1. NiTiSiO5 (space group P-1): r2SCAN+U net magnetic moment μ 0.00 Bohr magnetons per atom
2. FeNi7 (space group Fm-3m): r²SCAN net magnetic moment μ 1.00 Bohr magnetons per atom
3. BaNi2Fe2N4 (space group C2/c): r²SCAN net magnetic moment μ 0.00 Bohr magnetons per atom
4. KNaTiF6 (space group Pnma): r²SCAN net magnetic moment μ 0.00 Bohr magnetons per atom
5. SrAlO2F (space group Pna21): r²SCAN net magnetic moment μ 0.00 Bohr magnetons per atom
6. Cr4Sb2P3 (space group P21/m): r2SCAN+rVV10 net magnetic moment μ 0.00 Bohr magnetons per atom
7. Bi2B9S9 (space group P-1): r2SCAN+rVV10 net magnetic moment μ 0.00 Bohr magnetons per atom
8. Cs3ReF8 (space group I4/mmm): r²SCAN (remark: the magnetic order is undecided) net magnetic moment μ 0.17 Bohr magnetons per atom
9. CuGaSi2 (space group C2/m): r²SCAN net magnetic moment μ 0.00 Bohr magnetons per atom
10. ClF5 (space group Pnma): r²SCAN net magnetic moment μ 0.00 Bohr magnetons per atom
11. CuAlSn2 (space group P-1): r²SCAN net magnetic moment μ 0.00 Bohr magnetons per atom
12. Pd6Si (space group Cmcm): r²SCAN net magnetic moment μ 0.00 Bohr magnetons per atom
13. Bi2PoTe2 (space group C2/m): r2SCAN+rVV10 net magnetic moment μ 0.00 Bohr magnetons per atom
14. Fe3Ni3Sb4 (space group P-1): r2SCAN+rVV10 net magnetic moment μ 0.00 Bohr magnetons per atom
15. Ge3WN4 (space group P3m1): r²SCAN net magnetic moment μ 0.00 Bohr magnetons per atom
16. Rh2Se3 (space group Pbcn): r2SCAN+rVV10 net magnetic moment μ 0.00 Bohr magnetons per atom
17. CaCr3O4 (space group Pm-3n): r2SCAN+U net magnetic moment μ 0.00 Bohr magnetons per atom
18. MnCo2AlGe2 (space group P-3m1): r²SCAN net magnetic moment μ 0.77 Bohr magnetons per atom
19. ScMg3TiSb4 (space group R3m): r2SCAN+rVV10 (remark: the magnetic order is undecided) net magnetic moment μ 0.13 Bohr magnetons per atom
20. Mg3VO4 (space group P2/c): r2SCAN+U net magnetic moment μ 0.00 Bohr magnetons per atom
21. TiNb2Al (space group F-43m): r²SCAN net magnetic moment μ 0.00 Bohr magnetons per atom
22. TaWCo4B2 (space group P21/m): r²SCAN net magnetic moment μ 0.00 Bohr magnetons per atom
23. Mg2FeO3 (space group P21/m): r2SCAN+U net magnetic moment μ 0.00 Bohr magnetons per atom
24. Zn3Mo2O9 (space group P21/m): r²SCAN net magnetic moment μ 0.00 Bohr magnetons per atom